First-principles data

Formula  Symmetry  Case  Theory  Result
Ta3N5  Cmcm  +3% uniaxial strain along [100], other dimensions held  r2SCAN  mean distance to the nearest neighbour 2.021 Å; shortest distance from N to its first shell of neighbours 1.959 Å; longest distance from N to its first shell of neighbours 2.278 Å
Sn2Ge3SSe4  R3m, no. 160  -  mBEEF  hole mass (harmonic mean over directions) 0.183 m_e